Computed values

GdPdAl (space group P-62m) was studied in LDA+U, where its near-Fermi-level density of states (DOS, window half-width ≈ 0.2 eV) equals 0.678 states/eV per atom, its spin polarization near the Fermi level equals 7.86 % and its max. atomic spin moment m_s equals 6.952 μ_B.
Within DFT (r2SCAN), Nb6Ta (space group I4/mmm) ((001) biaxial strain, ε = +2.4%) is found to have a lattice parameter a of 3.382 Å, a lattice parameter c of 22.47 Å, a mass density of 9.540 g/cm3, an average nearest-neighbor distance ⟨d_NN⟩ of 2.877 Å, a minimum distance from Ta to its nearest neighbors of 2.884 Å and a longest Ta–neighbour distance in the first coordination sphere of 2.884 Å.
LiAgBa2Te2F2 (space group P-4m2) was studied in DFT (PBEsol), where its atomic volume equals 23.8 A^3/atom.
Within hybrid DFT (HSE06), HgCd4SSe4 (space group R3m) is found to have a calculated minimum direct energy gap of 0.975 eV.